{"compound": "Cd4STe3", "space_group": "I-42m", "method": "HSE", "elastic modulus C33 [GPa]": 55.93, "elastic modulus C44 [GPa]": 21.83, "maximum phonon frequency at Γ (simulation cell) [cm^-1]": 248.6, "isotropic Poisson ratio (VRH)": 0.340, "aggregate compressional wave velocity VP [km/s]": 3.422, "speed of sound (shear waves, polycrystal) [km/s]": 1.684}
{"compound": "RbAgAu2Se2", "space_group": "C2/m", "method": "r²SCAN+D3(BJ)-ATM", "ΔHf [eV atom⁻¹]": -0.49}
{"compound": "rhombohedral Pb3Ge2SeTe4", "space_group": "R3m, no. 160", "method": "GGA-PBEsol", "lowest Γ-point phonon frequency excluding acoustic modes (imaginary reported as negative) [cm^-1]": -30.54}
{"compound": "tetragonal LiZn2GaS4", "space_group": "I-42m, no. 121", "method": "r²SCAN", "low-frequency dielectric constant": 8.0}
{"compound": "orthorhombic ordered Mg0.2Zn0.8Se0.2Te0.8", "space_group": "Imm2, no. 44", "system": "under uniaxial strain of -2.4% in the [001] direction", "method": "DFT-LDA", "elastic strain energy [meV/atom]": 2.015, "uniaxial normal stress (compression negative) [GPa]": -0.950}
{"compound": "tetragonal V4Fe", "space_group": "I4/m, no. 87", "system": "P = 6 GPa", "method": "AM05", "near-Fermi-level density of states (DOS, window half-width ≈ 0.2 eV) [states/eV per atom]": 0.789}
{"compound": "YInS3", "space_group": "Pnma", "method": "r²SCAN", "ΔHf [eV atom⁻¹]": -1.56}
{"compound": "tetragonal YRhAu2", "space_group": "P4/mmm, no. 123", "method": "optB86b-vdW", "volume per atom [Å3/atom]": 18.0}
{"compound": "La4Se3SAt4", "space_group": "Cm", "method": "HSE06+D3(BJ)", "volume per atom [Å3/atom]": 36.0}
{"compound": "cubic HfRhBi", "space_group": "F-43m, no. 216", "method": "GGA-PBEsol", "elastic modulus C44 [GPa]": 55.13, "isotropic Poisson ratio (VRH)": 0.324, "aggregate compressional wave velocity VP [km/s]": 4.100, "speed of sound (shear waves, polycrystal) [km/s]": 2.093, "Debye temperature from elastic constants [K]": 252.0}
{"compound": "tetragonal RuAg", "space_group": "P4/mmm, no. 123", "method": "rSCAN", "near-Fermi-level density of states (DOS, window half-width ≈ 0.2 eV) [states/eV per atom]": 1.294, "Fermi-surface average of vF [10⁵ m/s]": 3.909}
{"compound": "Cd2InN", "space_group": "R-3m", "method": "r²SCAN", "volume per atom [Å3/atom]": 18.8}
{"compound": "rhombohedral Pb4CdSTe4", "space_group": "R-3m, no. 166", "system": "P = 6 GPa", "method": "CAM-B3LYP", "theoretical smallest direct gap [eV]": 3.086}
{"compound": "trigonal Ga2Al4P3As3", "space_group": "P3m1, no. 156", "method": "GGA-PBEsol", "remark": "without LO-TO splitting", "highest phonon wavenumber at q = 0 (without LO–TO splitting) [cm^-1]": 451}
{"compound": "monoclinic indium niobate", "space_group": "P2/c, no. 13", "method": "GW (G₀W₀@r²SCAN)", "theoretical bandgap [eV]": 4.83}
{"compound": "HfGeO4", "space_group": "C2221", "method": "MACE-MPA-0 (machine-learned potential)", "lowest Γ-point phonon frequency excluding acoustic modes (imaginary reported as negative) [cm^-1]": -50.09}